Calculated properties

LDA on r²SCAN+rVV10 geometries run on freestanding (101)-oriented tetragonal ZrO₂ (P42/nmc) thin film with a thickness of 6 cation layers, indexed on a 3.6 × 3.6 × 5.2 Å cell, with 2 H2O taken up on each face, doped with 2 Al for Zr and 1 O vacancy per 45 Å² cell, dopants in the middle layers (remark: not checked against measurements; the doped film is only metastable) finished: solution energy (taking up corundum and giving off monoclinic ZrO2) = 1.179 eV per Al
r²SCAN+rVV10 run on isolated slab with 6 metal-atom layers built from bulk antipolar Pbca HfO₂ in the (001) orientation, indexed on a 10.0 × 5.2 × 5.0 Å cell, bare, doped with 1 Al for Hf and 1 interstitial H per 52 Å² cell, dopants in the second cation layer (remark: not checked against measurements; includes a lasting rearrangement of the host; includes a move of the H to the surface) finished: solution energy (taking up corundum and H2O and giving off monoclinic HfO2) = -0.750 eV per Al, change on doping in the vacuum-level step (face near the dopants minus far face) = -1.01 eV